| formula | space group | method | result |
|---|---|---|---|
| CaCu3Tc4O12 | Im-3, no. 204 | r2SCAN+U | noncollinear stabilization energy with the crystal structure held fixed 15.0 meV per magnetic atom; energy lowering from the most stable planar or collinear to a non-coplanar spin structure 0.0 meV per magnetic atom; net magnetization μ₀M with unconstrained spin directions 0.09 T |
| Cu3FeGaRh3O9 | P3m1, no. 156 | r2SCAN+U | noncollinear stabilization energy with the crystal structure held fixed 0.7 meV per magnetic atom; energy of the FM state above the lowest magnetic order (collinear or noncollinear) 7 meV per magnetic atom |